Calculated properties

We ran r²SCAN on Cl at the Σ19 (116)[1-10] symmetric tilt grain boundary in bcc Mo (one solute atom per 0.61 nm²) (remark: not checked against measurements) and found that its free-surface segregation energy from a substitutional site in bulk Mo (negative if bound) (solute at its most stable site on either fracture surface) is -6.55 eV.